We ran r2SCAN+rVV10 on the reaction O-H* + WF6 → O-WF5* + HF at a full inhibitor layer of acetic acid (bound by AcOH + OH* → C2H3O2* + H2O; 3.4 per nm²) on amorphous SiO2 with 4.1 OH per nm² (1.45 nm² cell) (remark: one patch of a glass that a learned potential made; the slab has a lower form) and found that its Bader charge of the reacting O atom at the transition state is -1.42 e, its Bader charge of the reacting H atom at the transition state is 0.70 e, its Bader charge of the reacting W atom at the transition state is 3.45 e and its Bader charge of the reacting F atom at the transition state is -0.70 e.

When the reaction O-H* + AlMe2(OiPr) → O-AlMe(OiPr)* + CH4 (AlMe2(OiPr) = isopropoxodimethylaluminium) at a full inhibitor layer of aniline (bound by aniline + OH* → C6H6N* + H2O; 4.5 per nm²) on amorphous Al2O3 with 7.2 OH per 100 Å² of surface (1.11 nm² supercell) is calculated with r2SCAN+rVV10 (remark: one patch of a glass that a learned potential made; the slab has a lower form), the Bader charge of the reacting O atom at the transition state is -1.57 e, the Bader charge of the reacting H atom at the transition state is 0.48 e, the Bader charge of the reacting Al atom at the transition state is 2.48 e and the Bader charge of the reacting C atom at the transition state is -0.68 e.

When the etch step *HfCl2 + HCl(g) → *HfCl2-Cl + H (on 1 O) (HCl splitting its H-Cl bond) on chlorinated monoclinic HfO2(-111) (2.3 terminal + 6.9 bridging Cl nm⁻²) (at a site where one Hf atom starts bonded to O at 1.98, O at 2.03, O at 2.06, O at 2.17, O at 2.31, Cl at 2.42, Cl at 2.73 Å, 1.31 nm² cell) is calculated with r2SCAN+rVV10 (remark: includes the strain of a crowded layer), the Bader charge of the reacting O atom at the transition state is -1.34 e, the Bader charge of the reacting Hf atom at the transition state is 2.65 e, the Bader charge of the reacting Cl atom at the transition state is -0.55 e and the Bader charge of the reacting H atom at the transition state is 0.49 e.